Computed values

At the r²SCAN level, ZnCd4S2Se3 in #160 ((0001) plane strained biaxially by +1%) shows an E_strained − E_unstrained of 1.472 meV per atom and a ⟨σ∥⟩ (tension positive) of 0.889 GPa.